Calculated properties

ordered LaIr2Sn0.5Ge1.5 (P-4m2); r²SCAN; wavelength of the reflectance dip: 440 nm; R_min at the reflectivity dip: 42 %
Ir2RhTi3 (Cmmm); r²SCAN; wavelength of the reflectance dip: 480 nm; R_min at the reflectivity dip: 52 %
Y3Mg3N (Fd-3m); r²SCAN; wavelength of the reflectance dip: 510 nm; R_min at the reflectivity dip: 43 %
Sn4ZnIr3Ba2 (P-4m2); r²SCAN; wavelength of the reflectance dip: 700 nm; R_min at the reflectivity dip: 59 %
Zn8Cu3Pt2 (C2/m); r²SCAN; wavelength of the reflectance dip: 440 nm; R_min at the reflectivity dip: 49 %
AlAuHf4N2 (P-6m2); r²SCAN; wavelength of the reflectance dip: 540 nm; R_min at the reflectivity dip: 48 %
In3Ru2NiSc3 (P-62m); r²SCAN; wavelength of the reflectance dip: 530 nm; R_min at the reflectivity dip: 50 %
Au3Y2La (P4/mmm); r²SCAN; wavelength of the reflectance dip: 410 nm; R_min at the reflectivity dip: 26 %
Sn3Ag4MgBa2 (P-4m2); r²SCAN; wavelength of the reflectance dip: 410 nm; R_min at the reflectivity dip: 40 %
Sn3S4 (R-3m); r2SCAN+rVV10; wavelength of the reflectance dip: 700 nm; R_min at the reflectivity dip: 20 %
Sc8C3O (R-3m); r²SCAN; wavelength of the reflectance dip: 450 nm; R_min at the reflectivity dip: 28 %
HfTa3V8 (P3m1); r²SCAN; wavelength of the reflectance dip: 700 nm; R_min at the reflectivity dip: 61 %
SrAu2Ga (R-3m); r²SCAN; wavelength of the reflectance dip: 430 nm; R_min at the reflectivity dip: 27 %
TiNb3Al2C2 (P3m1); r²SCAN; wavelength of the reflectance dip: 560 nm; R_min at the reflectivity dip: 43 %
BaZnIn2Sn (Imm2); r²SCAN; wavelength of the reflectance dip: 550 nm; R_min at the reflectivity dip: 58 %
In3AgCu2Y2Ca (Amm2); r²SCAN; wavelength of the reflectance dip: 430 nm; R_min at the reflectivity dip: 49 %
Pd5IrZr6 (Immm); r²SCAN; wavelength of the reflectance dip: 420 nm; R_min at the reflectivity dip: 30 %
BaAg2BiAs (P4/nmm); r2SCAN+rVV10; wavelength of the reflectance dip: 690 nm; R_min at the reflectivity dip: 32 %
Sn3AlSr (C2/m); r²SCAN; wavelength of the reflectance dip: 630 nm; R_min at the reflectivity dip: 63 %
Y2MgSi2 (P4/mbm); r²SCAN; wavelength of the reflectance dip: 410 nm; R_min at the reflectivity dip: 45 %
Li2AuTl (F-43m); r²SCAN; wavelength of the reflectance dip: 400 nm; R_min at the reflectivity dip: 10 %
Au3Ca2Sb (Fmmm); r²SCAN; wavelength of the reflectance dip: 420 nm; R_min at the reflectivity dip: 39 %
SnInCo3S2 (R-3m); r²SCAN; wavelength of the reflectance dip: 480 nm; R_min at the reflectivity dip: 39 %
WTiSi (Pnma); r²SCAN; wavelength of the reflectance dip: 400 nm; R_min at the reflectivity dip: 45 %
Ba2Sr6PdAu (Fm-3m); r²SCAN; wavelength of the reflectance dip: 460 nm; R_min at the reflectivity dip: 42 %
AlZn2Y (Cmcm); r²SCAN; wavelength of the reflectance dip: 600 nm; R_min at the reflectivity dip: 40 %
Au3Pd9La (C2/m); r²SCAN; wavelength of the reflectance dip: 420 nm; R_min at the reflectivity dip: 51 %
Ru3TaY2 (Cmmm); r²SCAN; wavelength of the reflectance dip: 470 nm; R_min at the reflectivity dip: 46 %
Sn2Zr6Si (P-62m); r²SCAN; wavelength of the reflectance dip: 520 nm; R_min at the reflectivity dip: 38 %
Zr3ZnC (Cmcm); r²SCAN; wavelength of the reflectance dip: 460 nm; R_min at the reflectivity dip: 36 %
AlAuLa (P-6m2); r²SCAN; wavelength of the reflectance dip: 600 nm; R_min at the reflectivity dip: 46 %
NbCaGe3 (P63/mmc); r²SCAN; wavelength of the reflectance dip: 400 nm; R_min at the reflectivity dip: 48 %